formula & space group & theory & remark & result \\
\hline
Rb$_2$VCl$_4$ & I4/mmm & r2SCAN + spin-orbit coupling & - & MCA constant 0.0048 MJ/m³; magnetocrystalline energy 0.0059 meV per magnetic atom \\
BaMg$_5$Si$_3$ & Cmcm & r2SCAN + spin-orbit coupling & The undoped crystal's own electrons and holes change the coefficient by 10 μV/K or more up to 10¹⁹ per cm³ at 300 K, up to 10²⁰ at 600 K and up to 10²⁰ at 900 K, and the second set's often at heavier doping and lower temperature too. Those values, of which some even have their sign reversed, hang on the overlap, and on giving electrons and holes the same relaxation time. r2SCAN can close a real gap. HSE06 gives these bands a gap of 0.07 eV & undoped Seebeck coefficient at 900 K -9 μV/K \\